pristine Si(100) in the p(2×2) asymmetric-dimer structure, one impact of a neutral 5 eV Cl atom, incident perpendicular to a 0 K slab, targeted 0.1 Å from the uppermost Si atom, undeflected path passing 0.10 Å from a top Si atom and 1.82 Å from one 1.4 Å below the top
functional: RPBE on r2SCAN geometries
remark: not checked against measurements; one trajectory, not a mean
lasting energy change (of the relaxed slab holding the Cl and whatever left it, at rest, over the untouched slab and the free projectile): -3.31 eV

fluorinated ($\bar{1}$11) facet of m-HfO$_2$ carrying 18.3 F per nm², one impact of a neutral 25 eV F atom, incident along the normal, on a line that passes 1.14 Å from F 1.0 Å above the top and 1.30 Å from Hf 0.5 Å below the top, slab at 0 K
functional: DFT (r2SCAN)
remark: not checked against measurements; one trajectory, not a mean
lasting energy change (of the relaxed slab holding the F and whatever left it, at rest, over the untouched slab and the free projectile): -0.63 eV